Simulation summary

PBE0-D3(BJ)//ωB97X-D3(BJ) predicts that gaseous SiCl4(PMe3) (name: tetrachloro(trimethylphosphine)silicon) (remark: not checked against measurements) has a vertical ionization energy of 9.20 eV, an ionization energy (adiabatic, cation in loosely held pieces) of 7.55 eV, an adiabatic electron affinity of 0.73 eV and a negative-ion vertical detachment energy of 1.99 eV. PBE0-D3(BJ)//ωB97X-D3(BJ) predicts that gaseous AsO (name: arsenic monoxide) (remark: not checked against measurements) has a vertical ionization energy of 8.57 eV, an AIE of 8.49 eV, an EA_v of 1.30 eV, an adiabatic electron affinity of 1.42 eV and a negative-ion vertical detachment energy of 1.50 eV. B2GP-PLYP-D3(BJ)//ωB97X-D3(BJ) predicts that gaseous IrFCl3 (name: trichlorofluoroiridium) (remark: not checked against measurements; includes a large, rough spin-orbit shift) has a vertical ionization energy of 10.95 eV. B2GP-PLYP-D3(BJ)//ωB97X-D3(BJ) gives gaseous CH3Cl (name: chloromethane) a vertical ionization energy of 11.27 eV and an AIE of 11.12 eV. PBE0-D3(BJ)//ωB97X-D3(BJ) gives gaseous ZnMe(NHMe) (name: methyl(methylamido)zinc) (remark: not checked against measurements) a vertical ionization energy of 7.92 eV and an AIE of 7.71 eV. ωB97M-V//ωB97X-D3(BJ) gives gaseous Mo(OH)3 (name: trihydroxomolybdenum) (remark: not checked against measurements) a vertical ionization energy of 8.40 eV, an EA_v of 0.51 eV, an adiabatic electron affinity of 0.73 eV and a negative-ion vertical detachment energy of 0.89 eV. ωB97M-V//ωB97X-D3(BJ) gives gaseous Nb(O)H2 (name: dihydridooxoniobium) (remark: not checked against measurements) a vertical ionization energy of 8.41 eV, an EA_v of 0.95 eV, an adiabatic electron affinity of 1.53 eV and a negative-ion vertical detachment energy of 1.91 eV. r2SCAN-D4//ωB97X-D3(BJ) gives gaseous InMe(nBu) (name: butyl(methyl)indium) (remark: not checked against measurements) a vertical ionization energy of 6.56 eV, an AIE of 5.57 eV, an EA_v of 0.70 eV, an adiabatic electron affinity of 1.20 eV and a negative-ion vertical detachment energy of 1.37 eV. B2GP-PLYP-D3(BJ)//ωB97X-D3(BJ) predicts that gaseous ReO2Cl (name: chlorodioxorhenium) (remark: not checked against measurements; spin-contaminated) has a vertical ionization energy of 10.39 eV. ωB97M-V//ωB97X-D3(BJ) predicts that gaseous ClO2 (name: chlorine dioxide) (remark: not checked against measurements; unsure, as CCSD(T) disagrees) has a vertical ionization energy of 10.80 eV. B2GP-PLYP-D3(BJ)//ωB97X-D3(BJ) predicts that gaseous SiOI2 (name: diiodooxosilicon) has a vertical ionization energy of 10.34 eV and an AIE of 9.96 eV. PBE0-D3(BJ)//ωB97X-D3(BJ) predicts that gaseous TiMeCl (name: chloro(methyl)titanium) (remark: not checked against measurements) has a vertical ionization energy of 7.58 eV, an AIE of 7.32 eV and an EA_v of 0.74 eV. CCSD(T)//ωB97X-D3(BJ) predicts that gaseous SO2Br (name: bromodioxosulfur) (remark: not checked against measurements) has a vertical ionization energy of 10.57 eV, an adiabatic ionisation energy to the rearranged cation of 9.66 eV, an EA_v of 3.33 eV, an adiabatic electron affinity of 4.17 eV and a negative-ion vertical detachment energy of 4.31 eV. PBE0-D3(BJ)//ωB97X-D3(BJ) predicts that gaseous SiEtCl2 (name: dichloro(ethyl)silicon) (remark: not checked against measurements) has a vertical ionization energy of 8.33 eV, an AIE of 7.21 eV, an EA_v of 1.18 eV and a negative-ion vertical detachment energy of 2.76 eV. ωB97M-V//ωB97X-D3(BJ) gives gaseous HfEtCl3 (name: trichloro(ethyl)hafnium) (remark: not checked against measurements) a vertical ionization energy of 9.96 eV, an AIE of 9.09 eV, an EA_v of 0.20 eV, an adiabatic electron affinity of 0.77 eV and a negative-ion vertical detachment energy of 1.82 eV. r2SCAN-D4//ωB97X-D3(BJ) gives gaseous RuCp (name: (cyclopentadienyl)ruthenium) a vertical ionization energy of 5.75 eV. CCSD(T)//ωB97X-D3(BJ) gives gaseous TeCl (name: tellurium monochloride) (remark: not checked against measurements) a vertical ionization energy of 8.87 eV, an AIE of 8.85 eV, an EA_v of 2.17 eV and a negative-ion vertical detachment energy of 2.36 eV. PBE0-D3(BJ)//ωB97X-D3(BJ) gives gaseous Zn(SMe)2 (name: bis(methanethiolato)zinc) (remark: not checked against measurements) a vertical ionization energy of 8.58 eV, an AIE of 8.39 eV, an adiabatic electron affinity of 0.62 eV and a negative-ion vertical detachment energy of 1.62 eV. CCSD(T)//ωB97X-D3(BJ) gives gaseous HfF (name: hafnium monofluoride) (remark: not checked against measurements) a vertical ionization energy of 7.30 eV, an AIE of 7.22 eV and an EA_v of 0.11 eV. B2GP-PLYP-D3(BJ)//ωB97X-D3(BJ) gives gaseous GeH2(py) (name: dihydrido(pyridine)germanium) (remark: not checked against measurements) a vertical ionization energy of 7.44 eV, an AIE of 6.69 eV, an EA_v of 0.15 eV, an adiabatic electron affinity of 0.51 eV and a negative-ion vertical detachment energy of 0.71 eV. B2GP-PLYP-D3(BJ)//ωB97X-D3(BJ) gives gaseous Ni(CO)3(OH2) (name: aquatricarbonylnickel) (remark: not checked against measurements; the double hybrid and the other functionals disagree; an electronic state is unsure) a vertical ionization energy of 9.57 eV. ωB97M-V//ωB97X-D3(BJ) predicts that gaseous Hf(SiH3)Cl3 (name: trichloro(silyl)hafnium) (remark: not checked against measurements) has a vertical ionization energy of 9.81 eV, an AIE of 9.06 eV, an EA_v of 1.04 eV, an adiabatic electron affinity of 1.38 eV and a negative-ion vertical detachment energy of 2.04 eV. B2GP-PLYP-D3(BJ)//ωB97X-D3(BJ) predicts that gaseous Cr(acac)3 (name: tris(acetylacetonato)chromium) (remark: not checked against measurements) has a vertical ionization energy of 8.07 eV. B2GP-PLYP-D3(BJ)//ωB97X-D3(BJ) predicts that gaseous MoO2(OH) (name: hydroxodioxomolybdenum) (remark: not checked against measurements) has a vertical ionization energy of 8.91 eV, an AIE of 8.70 eV, an EA_v of 1.54 eV, an adiabatic electron affinity of 1.80 eV and a negative-ion vertical detachment energy of 1.90 eV. PBE0-D3(BJ)//ωB97X-D3(BJ) predicts that gaseous TiEt (name: ethyltitanium) (remark: not checked against measurements) has a vertical ionization energy of 6.35 eV, an adiabatic ionisation energy to the rearranged cation of 6.01 eV, an EA_v of 0.55 eV, an adiabatic electron affinity of 0.58 eV and a negative-ion vertical detachment energy of 0.59 eV. r2SCAN-D4//ωB97X-D3(BJ) predicts that gaseous Mo(CO)4(NMe3) (name: tetracarbonyl(trimethylamine)molybdenum) (remark: not checked against measurements) has a vertical ionization energy of 7.56 eV, an adiabatic ionisation energy to the rearranged cation of 7.32 eV, an EA_v of 0.91 eV, an adiabatic electron affinity of 1.28 eV and a negative-ion vertical detachment energy of 1.51 eV. B2GP-PLYP-D3(BJ)//ωB97X-D3(BJ) gives gaseous VOCl3 (name: trichlorooxovanadium) (remark: not checked against measurements; spin-contaminated) a vertical ionization energy of 11.81 eV. r2SCAN-D4//ωB97X-D3(BJ) predicts that gaseous ZnEtCl (name: chloro(ethyl)zinc) (remark: this method's mean absolute error is over its lab check's limit) has a vertical ionization energy of 9.97 eV. PBE0-D3(BJ)//ωB97X-D3(BJ) gives gaseous GaH2F (name: fluorodihydridogallium) a vertical ionization energy of 11.55 eV. B2GP-PLYP-D3(BJ)//ωB97X-D3(BJ) predicts that gaseous PdO(OH) (name: hydroxooxopalladium) (remark: not checked against measurements) has a vertical ionization energy of 10.26 eV, an AIE of 10.13 eV, an EA_v of 3.08 eV, an adiabatic electron affinity of 3.19 eV and a negative-ion vertical detachment energy of 3.28 eV. r2SCAN-D4//ωB97X-D3(BJ) predicts that gaseous ZnH(NH2) (name: amidohydridozinc) (remark: not checked against measurements) has a vertical ionization energy of 9.10 eV and an AIE of 8.86 eV. ωB97M-V//ωB97X-D3(BJ) predicts that gaseous ZrCl3(OEt) (name: trichloro(ethoxo)zirconium) (remark: not checked against measurements) has a vertical ionization energy of 11.17 eV, an AIE of 10.28 eV, an EA_v of 0.26 eV, an adiabatic electron affinity of 1.03 eV and a negative-ion vertical detachment energy of 1.93 eV.